DFT results

## TlAgTiBr6 (space group P312)
r2SCAN+rVV10 shifted to the HSE06 gap results
refractive index at 589 nm (E ⊥ c): 2.43
real part of the refractive index for E ∥ c at 589 nm: 2.54

## NpSrTl2Br8 (space group P2/m)
r2SCAN+rVV10 shifted to the HSE06 gap results
principal index of refraction at λ = 589 nm with vibration direction 39° from c: 2.04
refractive index n along [010] at λ = 589 nm: 2.09
refractive index at 589 nm for light polarized at 43° to a: 2.40

## BiIBr4 (space group C2/c)
r2SCAN shifted to the HSE06 gap with spin–orbit coupling results
refractive index n along [010] at λ = 589 nm: 2.34
principal index of refraction at λ = 589 nm with vibration direction 41° from c: 2.34
refractive index at 589 nm for light polarized at 44° to a: 2.92

## Tl4SmDy3S8 (space group R-3m)
r2SCAN+rVV10 shifted to the HSE06 gap results
refractive index at 589 nm (E ⊥ c): 2.73
real part of the refractive index for E ∥ c at 589 nm: 2.82

## AuLa4NaO8 (space group Cmmm)
r2SCAN shifted to the HSE06 gap results
refractive index n_a at 589 nm: 2.14
refractive index n along [010] at λ = 589 nm: 2.00
real part of the refractive index for E ∥ c at 589 nm: 2.14

## MnSrBaO4 (space group I4mm)
r2SCAN+U shifted to the HSE06 gap results
refractive index at 589 nm (E ⊥ c): 2.63
real part of the refractive index for E ∥ c at 589 nm: 2.38

## Cu2Sr3O4F2 (space group I4/mmm)
r2SCAN shifted to the HSE06 gap results
refractive index at 589 nm (E ⊥ c): 2.44
real part of the refractive index for E ∥ c at 589 nm: 1.78

## rhombohedral C60 polymer (C) (space group R-3m)
r2SCAN+rVV10 shifted to the HSE06 gap results
refractive index at 589 nm (E ⊥ c): 2.75
real part of the refractive index for E ∥ c at 589 nm: 2.46
expt.: C (graphite, P63/mmc): refractive index 2.515 (at 413 nm, in the basal plane), refractive index 1.81 (at 546 nm, along c)

## Ra2La2MgTi3O12 (space group R-3m)
r2SCAN shifted to the HSE06 gap results
refractive index at 589 nm (E ⊥ c): 2.28
real part of the refractive index for E ∥ c at 589 nm: 2.31

## MgSn2O3 (space group Pnma)
r2SCAN shifted to the HSE06 gap results
refractive index n_a at 589 nm: 2.41
refractive index n along [010] at λ = 589 nm: 2.99
real part of the refractive index for E ∥ c at 589 nm: 3.65

## V2CsAsO8 (space group P-3)
r2SCAN shifted to the HSE06 gap results
refractive index at 589 nm (E ⊥ c): 1.91
real part of the refractive index for E ∥ c at 589 nm: 1.98

## LuRbP2O7 (space group P21/c)
r2SCAN shifted to the HSE06 gap results
refractive index at 589 nm for light polarized at 16° to a: 1.58
refractive index n along [010] at λ = 589 nm: 1.59
principal index of refraction at λ = 589 nm with vibration direction 31° from c: 1.60

## RhBa2Rb3O6 (space group C2/m)
r2SCAN shifted to the HSE06 gap results
refractive index at 589 nm for light polarized at 35° to a: 1.50
principal index of refraction at λ = 589 nm with vibration direction 44° from c: 1.87
n(589 nm) at 38° from the b axis: 2.14

## SrPbSn2Br8 (space group P2/m)
r2SCAN shifted to the HSE06 gap with spin–orbit coupling results
refractive index at 589 nm for light polarized at 45° to a: 2.30
refractive index n along [010] at λ = 589 nm: 2.30
principal index of refraction at λ = 589 nm with vibration direction 45° from c: 2.36

## V2Ni3S8 (space group Pbam)
r2SCAN shifted to the HSE06 gap results
refractive index n_a at 589 nm: 3.38
refractive index n along [010] at λ = 589 nm: 3.42
real part of the refractive index for E ∥ c at 589 nm: 4.74

## PbSrGeO5 (space group C2/c)
r2SCAN shifted to the HSE06 gap results
refractive index at 589 nm nearly normal to the bc plane: 1.98
refractive index n along [010] at λ = 589 nm: 2.02
principal index of refraction at λ = 589 nm with vibration direction 5° from c: 2.04

## MoCu2KCl8 (space group P-1)
r2SCAN+U+rVV10 shifted to the HSE06 gap results
principal index of refraction at λ = 589 nm with vibration direction 34° from c: 1.66
refractive index at 589 nm for light polarized at 23° to a: 1.78
n(589 nm) at 27° from the b axis: 2.00

## Sr2GaIrO6 (space group P21/c)
r2SCAN shifted to the HSE06 gap results
refractive index at 589 nm normal to the ab plane: 1.17
refractive index at 589 nm for light polarized at 28° to a: 1.88
n(589 nm) at 28° from the b axis: 2.02

## C2H6KN4O4P (space group Fdd2)
r2SCAN+rVV10 shifted to the HSE06 gap results
refractive index n_a at 589 nm: 1.65
refractive index n along [010] at λ = 589 nm: 1.70
real part of the refractive index for E ∥ c at 589 nm: 1.58

## Bi2OS2 (space group C2/m)
r2SCAN shifted to the HSE06 gap with spin–orbit coupling results
refractive index at 589 nm for light polarized at 19° to a: 3.35
principal index of refraction at λ = 589 nm with vibration direction 32° from c: 3.46
refractive index n along [010] at λ = 589 nm: 3.80

## glycine silver nitrate (space group P21/c)
r2SCAN+rVV10 shifted to the HSE06 gap results
refractive index n along [010] at λ = 589 nm: 1.70
RI at 589 nm (close to the ab-plane normal): 1.72
refractive index at 589 nm for light polarized at 9° to a: 1.85

## C19H11NO2 (space group Pc)
r2SCAN+rVV10 shifted to the HSE06 gap results
refractive index at 589 nm normal to the bc plane: 2.04
refractive index n along [010] at λ = 589 nm: 2.37
real part of the refractive index for E ∥ c at 589 nm: 4.59

## C3H2KN5O5 (space group P21/c)
r2SCAN+rVV10 shifted to the HSE06 gap results
refractive index n along [010] at λ = 589 nm: 1.72
refractive index at 589 nm for light polarized at 11° to a: 1.90
principal index of refraction at λ = 589 nm with vibration direction 23° from c: 1.98

## YBiO2S (space group P21/m)
r2SCAN shifted to the HSE06 gap results
refractive index at 589 nm nearly normal to the bc plane: 2.48
refractive index n along [010] at λ = 589 nm: 2.49
principal index of refraction at λ = 589 nm with vibration direction 9° from c: 2.64

## CuCaO2 (space group P21/c)
r2SCAN shifted to the HSE06 gap results
refractive index n_a at 589 nm: 1.92
refractive index n along [010] at λ = 589 nm: 2.40
refractive index at 589 nm normal to the ab plane: 2.47

## PaTlKBr6 (space group P-31c)
r2SCAN+rVV10 shifted to the HSE06 gap results
refractive index at 589 nm (E ⊥ c): 1.79
real part of the refractive index for E ∥ c at 589 nm: 1.77

## ordered Ge0.5Si0.5 (space group P-3m1)
r2SCAN shifted to the HSE06 gap results
refractive index at 589 nm (E ⊥ c): 3.93
real part of the refractive index for E ∥ c at 589 nm: 4.22

## VZrO4 (space group Cmmm)
r2SCAN+U shifted to the HSE06 gap results
refractive index n_a at 589 nm: 2.44
refractive index n along [010] at λ = 589 nm: 2.29
real part of the refractive index for E ∥ c at 589 nm: 2.48

## MnRaP2O7 (space group P-1)
r2SCAN+U shifted to the HSE06 gap results
n(589 nm) at 23° from the b axis: 1.68
principal index of refraction at λ = 589 nm with vibration direction 12° from c: 1.69
refractive index at 589 nm for light polarized at 30° to a: 1.70

## CrGaZnO4 (space group Imma)
r2SCAN+U shifted to the HSE06 gap results
refractive index n_a at 589 nm: 2.00
refractive index n along [010] at λ = 589 nm: 2.03
real part of the refractive index for E ∥ c at 589 nm: 2.02

## ThP2N4 (space group C2)
r2SCAN shifted to the HSE06 gap results
refractive index at 589 nm for light polarized at 52° to a: 2.47
refractive index n along [010] at λ = 589 nm: 2.56
principal index of refraction at λ = 589 nm with vibration direction 21° from c: 2.63

## Ce2I3Cl2 (space group C2/m)
r2SCAN+U shifted to the HSE06 gap results
refractive index n along [010] at λ = 589 nm: 1.69
refractive index at 589 nm nearly normal to the bc plane: 1.89
principal index of refraction at λ = 589 nm with vibration direction 4° from c: 2.13